## Ba2TiGeO6 in Fm-3m
r²SCAN with independent particles and G0W0's gap, at long wavelengths results
static birefringence Δn (IPA): 0.000
static refractive index in the independent-particle approximation: 2.15